Computed values

| compound | space group | functional | result |
|---|---|---|---|
| AgBaCuO4 | C2/m | r2SCAN | bulk modulus 62 GPa |
| La5CoSi2 | Fmmm | r2SCAN | density 6.07 g/cm³; cohesive energy 4.63 eV/atom; states at Fermi level 0.86 per eV per atom |
| Sc2RuB6 | P2/m | PBE | volume 9.7 Å³/atom |
| Mn5FeC3 | P2/m | r2SCAN | volume 10.4 Å³/atom |
| NaLiO | C2/m | r2SCAN | computed band gap 3.35 eV |
| TiNbAs | P4/nmm | r2SCAN | net moment 0.00 μB/atom |
| AcMn7O12 | Im-3 | r2SCAN | energy of formation -2.31 eV/atom |
| Co2CrCl7 | Cmcm | PBE | density 2.64 g/cm³; energy above competing phases 29 meV/atom; cohesive energy 3.23 eV/atom |